Simulation summary

RPBE//r2SCAN+rVV10 predicts that a neutral Se atom on Ge's site in H/Ge(111) (surface cell area 1.25 nm²) (remark: r2SCAN+rVV10 missed its lab check; includes a rearrangement of the surface) has a segregation energy from layer 8 to layer 2, negative if favorable of -0.53 eV and an E_seg, L8 → L3 (negative if favorable) of -0.02 eV. rev-vdW-DF2//r2SCAN+rVV10 gives a neutral S atom on C's site in H-saturated diamond(111) (surface cell area 0.88 nm²) (remark: r2SCAN+rVV10 missed its lab check; a carrier lies partly on the slab's underside; includes a rearrangement of the surface; its electronic state is in doubt) a segregation energy from layer 8 to layer 2, negative if favorable of -4.41 eV.